Calculated properties

When interstitial hydrogen close to the interface of m-ZrO2(001) with amorphous SiO2 (0.7 Å deep in the amorphous SiO2 measured from interface #1, number of bonds: 1 to O for charge +1 e, 1 to Si for charge -1 e) is calculated with HSE06 (remark: one site in one model; shallow levels aren't counted; its depth differs with its charge), the stable charge with the Fermi level at the VBM of monoclinic ZrO2 is 1 e and the stable charge with the Fermi level at the CBM of monoclinic ZrO2 is -1 e.